Computed values

formula & symmetry & system & method & remark & result \\
\hline
PH2* → PH* + H* on Rh(100) & - & - & rev-vdW-DF2 & the saddle is mainly another motion than the bond's breaking & phosphorus-hydrogen distance in the activated complex (bond being broken) 1.43 angstrom; absolute value of the transition-state imaginary frequency, frozen slab 56 cm⁻¹; q_Bader(ads) at the TS 0.11 e; ZPE difference between transition state and initial state -0.03 eV \\
bare rutile SnO2(110) & - & ordered monolayer of the phosphonic acid C12H24F3O3P (R-PO(OH)2 → RPO3H* + H*, R = 12,12,12-trifluorododecyl, H* on a surface anion) & rev-vdW-DF2 & this kind of calculation missed its lab check; sensitive to the slab's thickness; at one density or more, not every molecule is bonded to the surface; at one density or more, a proton has passed between the heads, so the equation gives their average form; at one density or more, protons moved, so the layer isn't quite the equation's product & molecular areal density of lowest energy per molecule (candidates 2.33, 3.11 and 4.66) 2.33 molecules/nm² \\
alpha-Al2O3 & - & Ni at an interstitial site, net spin moment: 1 μB for charge -1, 0 μB for charge -2 & HSE & one charge is never the lowest (negative U); such values missed their lab check & E_rel (q = -1, from the q = -2 geometry) 1.82 eV \\
C-type O3Y2 & - & H at an interstitial site complexed with a Hf-for-Y substitution, charge -1, spin 1/2, on the Y site with 6 O at a mean 2.28 Å, about C1 symmetry, nucleus: O with 4 Y at 2.22 to 2.29 Å, 4.46 Å from the atom with the most spin & r²SCAN on HSE06 geometries & in a test radical the isotropic part was over 25% off the all-electron value & ¹⁷O Fermi contact term -16.5 MHz; ¹⁷O dipolar hyperfine coupling T (A∥ = a_iso + 2T) -3.83 MHz \\
Bi3SbTe6 & #166 & Na at an interstitial site, alloy with an ordered atomic arrangement & DD-RSH-CAM & - & r_min(Na–Te), charge state q = +1 3.01 angstrom \\
SiH2Cl2 adsorbed on hydroxylated monoclinic ZrO2(001), with 7.5 bridging OH per nm² & - & coverage 0.93 per nm², intact & HSE06-D3//r²SCAN+rVV10 & not checked against measurements; partly dissociated, with a bond stretched by over 18% & adsorption energy E_ads (negative = exothermic) -2.05 eV \\
substitutional Pt replacing one N atom at a depth of 0.8 Å beneath the N-terminated ε-TaN(10-11) surface & - & Pt does not stay on-site when relaxed & r²SCAN+rVV10 on rescaled rev-vdW-DF2 geometries & the same calculation in rev-vdW-DF2 missed its lab check on pure metals & substitution energy E_sub, Pt on N site, μ_Pt = μ(bulk Pt), μ_N = μ(NH3, gas) − 3/2 μ(H2) 1.17 eV; segregation energy ΔE_seg referenced to a like site 4.8 Å beneath the surface (negative values favour this site) -5.97 eV \\
SrO-ended tetragonal SrTiO3(001) after HCl adsorption at 14.9 per nm² on the bare surface & - & 1.21 nm² supercell & RPBE//r²SCAN+rVV10 & a lower structure may exist; a rebuilt layer, which a real surface needn't reach & vacuum-level shift ΔE_vac from the unmodified surface, with the slab-interior potential as reference 4.20 eV \\